compound; case; functional; remark; result
a-HfO2 with a surface OH coverage of 6.7 per nm²; inhibitor layer of imidazole (bound by imidazole + OH* → C3H3N2* + H2O), 1.19 nm² cell; HSE06-D3(BJ)//r2SCAN+rVV10; "r2SCAN+rVV10 missed its lab check on layers' densities and losses; one patch of a glass that a learned potential made; the full layer is unfavourable at 200 °C and 100 Pa"; "coverage-dependent reaction energy per added molecule (2.5 to 3.3 molecules per nm²) 0.41 eV; coverage-dependent reaction energy per added molecule (3.3 to 4.2 molecules per nm²) 0.72 eV"
Cu(111) (clean surface); inhibitor layer of 1,2,4-triazole (bound by triazole → C2H2N3* + ½ H2), 1.48 nm² cell; r2SCAN+rVV10; this method missed its lab check on layers' densities and losses; "coverage-dependent reaction energy per added molecule (4 to 4.7 molecules per nm²) -0.94 eV; coverage-dependent reaction energy per added molecule (4.7 to 5.4 molecules per nm²) -0.59 eV; coverage-dependent reaction energy per added molecule (5.4 to 6.1 molecules per nm²) -0.04 eV"
Mo(110) (clean surface); inhibitor layer of imidazole (bound by imidazole → C3H3N2* + ½ H2), 1.54 nm² cell; optB88-vdW//r2SCAN+rVV10; r2SCAN+rVV10 missed its lab check on layers' densities and losses; "coverage-dependent reaction energy per added molecule (0 to 0.7 molecules per nm²) -2.26 eV; coverage-dependent reaction energy per added molecule (0.7 to 1.3 molecules per nm²) -2.16 eV; coverage-dependent reaction energy per added molecule (1.3 to 2 molecules per nm²) -2.13 eV; coverage-dependent reaction energy per added molecule (2 to 2.6 molecules per nm²) -2.04 eV; coverage-dependent reaction energy per added molecule (2.6 to 3.3 molecules per nm²) -1.83 eV; coverage-dependent reaction energy per added molecule (3.3 to 3.9 molecules per nm²) -1.83 eV"
amorphous SiO2 with 4.1 OH per nm²; inhibitor layer of acetylacetone (enol) (bound by Hacac → C5H7O2* + H*, opening a bond of the surface), 1.45 nm² cell; ωB97M-V//r2SCAN+rVV10; "r2SCAN+rVV10 missed its lab check on layers' densities and losses; one more molecule would fit; one patch of a glass that a learned potential made; the slab has a lower form; this layer may not form"; "coverage-dependent reaction energy per added molecule (0 to 0.7 molecules per nm²) -1.25 eV; coverage-dependent reaction energy per added molecule (0.7 to 1.4 molecules per nm²) -0.49 eV"